Computed values

Within HSE06 on r2SCAN+rVV10 geometries, 50 cat.% Zr-doped HfO₂ in the antipolar o-phase (Pbca) with the dopant atoms progressively filling adjoining cation layers perpendicular to the b direction of the ferroelectric cell (no external stress, supercell composition Hf₁₆Zr₁₆O₆₄) (remark: not checked against measurements) is found to have a shift of the highest occupied level from its position in the polar Pca2_1 phase, using anion alignment of -0.13 eV and a ΔEC relative to the polar Pca21 phase (aligned at the anions) of -0.22 eV.

The reaction Ru(dmbd)(CO)3 → Ru(dmbd)(CO)2* + CO* (dissociative adsorption; dmbd = 2,3-dimethylbutadiene) on 0.25 ML O(hcp)/Ru(0001) in the (2×2) phase (1.01 nm² supercell) was studied in r2SCAN+rVV10 (remark: not checked against measurements), where its binding energy before reaction (negative if bound) equals -3.73 eV, its energy of the product relative to the separated reactants equals -3.64 eV and its reaction energy ΔE, separated reactants → product, at the most favorable site found equals -4.04 eV.

Within GGA-PBEsol, a random distribution of C on the N sublattice of cubic TaN (space group Fm3̄m) (12% of N sites, equivalent to 5.8 per 100 total lattice sites) (remark: the perfect host distorts too) is found to have a g(EF), electronic density of states per atom at the Fermi level of 0.32 states/(eV atom).

the Hf-N bond-breaking reaction in wet etching of an oxidized hafnium nitride surface (modeled as the cluster Hf(OH)₃-NHHf(OH)₃) by aqueous HCl (pathway with the new ligand coordinating to the metal first, 3 additional explicit waters, preformed etchant complex at 1 mol/L) was studied in r2SCAN-D4/SMD//B3LYP-D4 (remark: this method missed its lab check; the change with temperature is unreliable; the metal has fewer neighbors than in many solids, so may react far more easily than its film; the metal may hold too few waters; ωB97M-V's barriers on metals are below measured ones; forms with a further bridge, which can be much lower, were left out), where its lg(k/s⁻¹) per bond from Eyring theory at 80 °C and c(preassociated etchant) = 1 mol/L equals 4.4.

Within rev-vdW-DF2, CH₂CH* → C₂H₂* + H* on Ir(211) is found to have a C-H bond length in the transition state (breaking bond) of 1.47 Å, an abs(ν_imag) at the TS, rigid slab of 769 1/cm, a Q_ads^TS (Bader, net) of -0.28 e and a ZPE correction to Ea,fwd of -0.14 eV.

Within rev-vdW-DF2, the sublimation Al2(dmae)2Cl4(s) → Al2(dmae)2Cl4(g) (molecular solid, space group: P21/c, formula units per primitive cell: 2, packing: hypothetical, from the Ga analog) (remark: this method missed its lab check on differences between like compounds; probably too high, as the crystal has no thermal expansion or disorder) is found to have an entropy of sublimation at 298 K and 1 bar of 210 J/(mol K).

the reaction Ru(CO)* → Ru* + CO* on Ru/Si-terminated CsCl-type RuSi(110) was studied in harmonic transition-state theory on optB88-vdW//rev-vdW-DF2 (remark: the same calculation in rev-vdW-DF2 missed its lab check on barriers), where its log10 of the forward rate constant in s⁻¹ at 200 °C equals 6.9, its log10 of the forward rate constant in s⁻¹ at 300 °C equals 7.8, its log10 of the forward rate constant in s⁻¹ at 400 °C equals 8.5 and its log10 of the reverse rate constant in s⁻¹ at 300 °C, per site at unit coverages equals 10.1.

Within ωB97M-V//r2SCAN+rVV10, the reaction O-H* + Ru(chd)(CO)3 → O-Ru(CO)3(chd·H)* (Ru(chd)(CO)3 = tricarbonyl(1,3-cyclohexadiene)ruthenium) at a full inhibitor layer of butylphosphonic acid (bound by BuPO3H2 + OH* → PC4H10O3* + H2O; 0.7 per nm²) on model SiOCH: methylated a-SiO₂, 2.8 Si-CH₃ nm⁻², 1.4 OH nm⁻² (surface cell area 1.45 nm²) (remark: not checked against measurements; one patch of a glass that a learned potential made; the slab may have a lower form) is found to have an E(adsorbed products) − E(separated reactants) of 1.51 eV.

Within ωB97M-V/SMD//B3LYP-D4, the aqueous cleavage of the Si-O bond of Si(OH)2-O in the ring Si(OH)2O(SiH2O) (a cluster model of strained SiO2) by F⁻ (associative attack at 1 molar etchant, with 3 more water molecules included explicitly) (remark: this method missed its lab check; the change with temperature is unreliable) is found to have a maximum Gibbs energy rise from the reactants or any minimum to a later transition state at 80 °C of 34.7 kJ/mol and a log₁₀(k_TST/s⁻¹) per bond (80 °C, [etchant] = 1 M) of 7.7.

dissociative ionization of gaseous PH₂I into PH₂ + I⁺ + 2 e⁻ by electron impact was studied in PBE0-D3(BJ)//ωB97X-D3(BJ) (remark: not checked against measurements), where its thermochemical threshold at 0 K equals 12.54 eV.

Al in place of one Sc atom 0.2 Å below the Al/Sc-terminated Al3Sc(111) surface was studied in BEEF-vdW on rescaled rev-vdW-DF2 geometries (remark: the same calculation in rev-vdW-DF2 missed its lab check on pure metals), where its formation energy of substitutional Al on the Sc site (referenced to the elemental solids) equals 1.75 eV and its ΔE_seg (this site minus the equivalent site at 4.9 Å depth) equals -0.84 eV.

anatase TiO2 with 4 interstitial H and 1 Ti vacancy in 16 formula units (most stable of the configurations tested, unstressed P4̄ structure) was studied in GGA-PBEsol (remark: not checked against measurements), where its calculated energy band gap equals 2.11 eV.

Within r2SCAN+rVV10, NH₃ adsorbate on a bare silicon (100) substrate, p(2×2) buckled-dimer surface (0.85 intact molecules per nm²) is found to have a q_ads (Bader, net) of 0.02 e and a change in vacuum level on adsorption of -0.84 eV.

Within r²SCAN, Ge (Fd-3m) with Pb on 1.56% of the Ge sites (6.8×10²⁰ cm⁻³) (periodic array of neutral dopants, at the undoped r2SCAN lattice, no spin-orbit coupling, conduction band edge taken at L) (remark: not checked against measurements) is found to have a root-mean-square matrix element for electron scattering by dopants, multiplied by the cell volume, at wavevector transfer 0.96 Å⁻¹ and 0.02 eV from the band edge of 40 eV Å³.

An N atom (in C3H10NSi; bonded to H and Si, and to 2 Zr of the surface) of reacted SiMe3(NHSiMe3) (split into C3H9Si (on O) and C3H10NSi (on Zr)) on clean m-ZrO₂(1̄11) (adsorbed at a surface density of 0.75 × 10¹⁴ per cm²) was studied in HSE06 ΔSCF on r2SCAN+rVV10 geometries (remark: its lab check passed, but had no case like this; other products may be lower), where its N 1s XPS binding energy referred to the vacuum level of the surface before adsorption and calibrated to a single measured peak equals 401.95 eV.

perovskite SrTiO3 with 1 Sn for Ti in 8 formula units (stress-free, space group R3, pseudocubic axes a ≤ b ≤ c, single domain at 0 K and fixed strain) was studied in DFT-LDA (remark: the same calculation in r2SCAN+rVV10 missed its lab check; seems to include a switch that may be irreversible; the cell is polar, so this may be a frozen ferroelectric's response; omits the quantum motion that keeps real SrTiO3 non-polar), where its c-axis relative permittivity between −1 and +1 MV/cm equals 182, its induced polarization at 1 MV/cm in the stiffer direction along the c axis equals 9.80 μC cm⁻², its stored energy density at 1 MV/cm along c (stiffer field polarity) equals 3.92 J/cm³, its field-induced polarization at 1 MV/cm along c (softer field polarity) equals 22.34 μC cm⁻² and its volumetric energy density stored on charging to 1 MV/cm along c with the softer bias polarity equals 4.02 J/cm³.

Within PBEsol (partly with r2SCAN force constants) + T-matrix and Boltzmann transport, an indium substitutional on aluminum in AlAs (neutral charge state) (remark: the same calculation in r2SCAN missed its lab check) is found to have a lattice thermal conductivity at 300 K for a defect concentration of 1 × 10¹⁷ cm⁻³ of 70.3 W/(m·K), a phonon thermal conductivity at 300 K and a defect density of 1 × 10¹⁸ cm⁻³ of 68.2 W/(m·K), a 300 K lattice thermal conductivity at a defect density of 1E19 cm-3 of 57.0 W/(m·K), a lattice heat conductivity for 1 × 10²⁰ defects per cubic centimetre at 300 K of 32.8 W/(m·K) and a 300 K lattice thermal conductivity at a defect density of 1E21 cm-3 of 13.0 W/(m·K).

Within RPBE//rev-vdW-DF2, the decomposition of adsorbed Al(N(CH₃)₂)3Br to adsorbed Al(N(CH₃)₂)2Br and adsorbed N(CH₃)₂ on Al₃Ta(110) with Al termination (remark: the barrier may be too low, as DFT didn't follow the whole path) is found to have an Ea from the adsorbed reactant of 0.28 eV.

A Ga atom (neighbours O at 1.78, 1.84 and 1.88 Å; nearest metal In at 3.11 Å; 1.77 Å from the defect) at an O vacancy (charge +1; the missing O was bonded to 2 Ga and 1 Zn; nearest metals Ga at 1.8 Å, Ga at 1.8 Å, Zn at 2.1 Å, Ga at 2.9 Å and Zn at 3.5 Å) in amorphous InGaZnO_x (In/Ga/Zn molar ratio 1/3/2) was studied in LAK on r2SCAN geometries (remark: a learned potential made the glass; this form is never the stable one in HSE06), where its s-orbital spin population in the atom's PAW sphere equals 0.024 electrons, its spin-up minus spin-down p occupancy of the atom's PAW sphere equals 0.052 electrons and its d contribution to the atomic spin moment inside the PAW sphere equals 0.013 electrons.

An O atom (bonded to 2 Si at 1.63 to 1.69 Å with an angle of 117°; 3.3 Å from the defect's centre; 0.5 Å into the Si from the interface) at a Si dangling bond (backed by three Si, a model of the Pb1 centre) (charge 0; spin moment 1 μB; 1.0 Å into the Si from the interface) in a stack of (001)Si/SiO₂ structure at 1.5% equibiaxial compressive strain was studied in r2SCAN ΔSCF on HSE06 geometries (remark: atoms' shifts narrowly missed their lab check; one small model of the interface; the mean of any spin-split line; includes this model's interface dipole), where its EB − ⟨EB⟩ for O 1s (average taken inside the amorphous SiO₂ without the defect) equals -1.64 eV.

N-doped amorphous In-Ga-O (one N_O, In:Ga = 1:2) (threefold O site in the pristine host, with Ga at 1.78 Å and In at 2.05 and 2.12 Å) was studied in HISS (remark: a learned potential made the glass; not checked against measurements, and a related check on crystals missed; one site in one model), where its reaction energy ΔE for V_O (charge 0) + ½N₂ → filled site (charge -1) with EF at the conduction band minimum (negative if favourable) equals 0.38 eV and its reaction energy ΔE for V_O (charge +2) + ½N₂ → filled site (charge -1) with EF at the conduction band minimum (negative if favourable) equals -1.80 eV.

the gas-phase reaction [B(tBu)3]2 → 2 B(tBu)3 was studied in PBE0-D3(BJ) (remark: not checked against measurements; the dimer is a loose pair), where its dissociation enthalpy at 298 K equals 19.6 kJ/mol and its reaction entropy change at 298 K, 1 bar equals 185 J/(mol K).

polar orthorhombic (Pca21) ZrO₂ with Sc on 6.25% of the cation sites and compensating vacancies on 1.56% of the O sites ((001) film with εxx = εyy = +2% in the film plane, one Zr₃₀Sc₂O₆₃ SQS supercell, homogeneous reversal, former spacer layers carrying the polarization afterwards and former polar layers acting as spacers) was studied in r²SCAN (remark: not checked against measurements), where its transition-state energy for polarization switching, relative to the initial polar state equals 13.6 meV per formula unit, its E_reversed − E_initial (dopants fixed in place) equals 6.2 meV per formula unit and its ferroelectric polarization Ps along c, half of the total reversal 2P_s equals 38.7 μC cm⁻².

An In atom (bonded to 4 O; 1.81 Å from the defect) at an O vacancy (charge +2; the missing O was bonded to 1 In, 1 Ga and 1 Zn; nearest metals In at 1.8 Å, Zn at 2.1 Å, Ga at 2.5 Å, Zn at 2.8 Å and Zn at 3.1 Å) in a-InGaZnO₄ (low density, 5.24 g/cc) was studied in LAK on r2SCAN geometries (remark: such values missed their lab check, which had only other elements; a learned potential made the glass; includes a lasting rearrangement of the glass), where its C_Q(¹¹⁵In) equals -145 MHz.